Simulation summary

Crystal; System; Functional; Remark; Result
slab model of the orthorhombic Pca21 Hf0.5Zr0.5O2 (010) surface (free-standing, 12 cation layers); bare faces, alternately stacked Hf and Zr planes, polar direction parallel to c; r2SCAN+rVV10; "not checked against measurements; the k-mesh can miss a band edge"; "mean IE of the two faces 7.39 eV; average electron affinity (EA) of the top and bottom surfaces 3.21 eV; calculated band-gap energy (counting any surface states) 4.2 eV"
slab model of the orthorhombic Pca21 ZrO2 (100) surface (free-standing, 6 cation layers); polar c direction, ε_∥ = -3% (biaxial), both faces bare; HSE06 on r2SCAN+rVV10 geometries; "this method missed its lab check; the k-mesh can miss a band edge"; mean bulk-based ionization potential (IP) of the top and bottom surfaces 8.72 eV
freestanding (010)-oriented monoclinic HfO2 (P21/c) thin film with a thickness of 6 cation layers; with 1 adsorbed HF per face in a 26 Å² surface unit cell; HSE06 on r2SCAN+rVV10 geometries; "not checked against measurements; sensitive to the arrangement of H; the k-mesh can miss a band edge"; "mean IE of the two faces 8.66 eV; average electron affinity (EA) of the top and bottom surfaces 2.79 eV; calculated band-gap energy (counting any surface states) 5.9 eV"
(001) slab in vacuum with 6 cation layers cleaved from bulk θ-Al2O3 (space group C2/m); indexing cell 11.8 × 2.9 × 5.6 Å, surface cell 2×1, H2O coverage per face: 2 per 34 Å²; r2SCAN+rVV10; "the same calculation in HSE06 missed its lab check; sensitive to the arrangement of H; the k-mesh can miss a band edge"; mean bulk-based ionization potential (IP) of the top and bottom surfaces 6.94 eV
slab model of the orthorhombic Pca21 ZrO2 (001) surface (free-standing, 6 cation layers); Ge-doped in the outermost cation plane of the negative polar face, 1 Zr replaced per 1×2 cell of 53 Å², 2 H⁺ per cell added to that face and 2 OH⁻ to the positive face, polar axis c; r2SCAN+rVV10; "not checked against measurements; sensitive to the arrangement of H; the k-mesh can miss a band edge"; "ionization potential of the positively poled surface 6.76 eV; ionisation potential at the negatively polarised face 6.83 eV; EA of the positively polarized surface 2.66 eV; E_vac − E_CBM at the negative polar face 2.73 eV; calculated band-gap energy (counting any surface states) 4.1 eV"
free-standing brookite TiO2(001) slab with 6 cation layers; 2 adsorbed NH3 per face per 50 Å² surface unit cell, indices based on a 9.2 × 5.4 × 5.1 Å unit cell; one-shot HSE06 on r2SCAN+rVV10 orbitals and geometries; "not checked against measurements; sensitive to the arrangement of H; the k-mesh can miss a band edge"; mean IE of the two faces 6.87 eV
free-standing (0001) film of 10 cation layers cut from layered hexagonal (P63/mmc) GaN; indices in the a, b, c = 3.3, 3.3, 4.7 Å setting, adsorbate-free; one-shot HSE06 on r2SCAN+rVV10 orbitals and geometries; "not checked against measurements; the k-mesh can miss a band edge"; "mean IE of the two faces 5.74 eV; average electron affinity (EA) of the top and bottom surfaces 2.91 eV; calculated band-gap energy (counting any surface states) 2.8 eV"